crystal, symmetry, case, theory, result
LaCo₁₂, I4/mmm, -, PBEsol+DMFT, largest lasting moment of a d shell in the paramagnet 0.954 μB; largest instantaneous moment of a d shell 1.669 μB; mass enhancement of the quasiparticles 2.574
YFeI, P3̄m1, -, PBEsol+DMFT, largest lasting moment of a d shell in the paramagnet 0.783 μB; largest instantaneous moment of a d shell 1.940 μB; mass enhancement of the quasiparticles 2.009
Co₄Ag₃, R3̄m, +1.5% axial strain along [112̄0] at fixed cross-section, PBEsol+DMFT, largest lasting moment of a d shell in the paramagnet 1.202 μB; largest instantaneous moment of a d shell 1.754 μB; mass enhancement of the quasiparticles 3.325
RuPt₂AgIr₄, R3̄m, in the unit cell of RuPt₂AgCu₄, PBEsol+DMFT, largest lasting moment of a d shell in the paramagnet 0.952 μB; largest instantaneous moment of a d shell 1.748 μB